Simulation summary

* monoclinic HfO2 in P21/c, Al on Hf's site next to Ta on Hf's site, charge -1, spin 1/2, about C1 symmetry, nucleus: Hf with 7 O at 2.05 to 2.29 Å, 3.24 Å from the atom with the most spin: PBEsol on HSE06 geometries net unpaired spin inside the atomic Voronoi polyhedron 0.061 electrons
* α-aluminum(III) oxide, fluorine substituting for oxygen next to gallium substituting for aluminum, charge 0, spin 1/2, about C1 symmetry, nucleus: F with 3 Al at 1.80 to 2.10 Å, part of the defect, 2.29 Å from the atom with the most spin: PBEsol on HSE06 geometries (remark: this charge is never the stable one) net unpaired spin inside the atomic Voronoi polyhedron 0.107 electrons